Q: What does r²SCAN give for Ga₂AlAs₂Sb in Imm2 (+0.75% strain applied along the [100] axis)?
A: The calculated direct band gap is 0.814 eV.

Measurements on Fe (Im-3m) find a Young's modulus of 200 GPa (α), a C12 of 146.5 GPa (α, single crystal, 293 K, ultrasonic) and a C44 of 118 GPa (single crystal, 300 K).
Task: estimate the PBE result for bcc iron (remark: doubtful).
Answer: E_VRH 221.2 GPa, elastic tensor component C12 145.5 GPa and elastic tensor component C44 99.74 GPa

Task: estimate the PBE result for InHgO in Cmme.
Answer: ΔEf -0.13 eV per atom

Q: What does revPBE+D3(BJ) give for SnSi3O8 in C2?
A: The electron effective mass is 0.82 m0.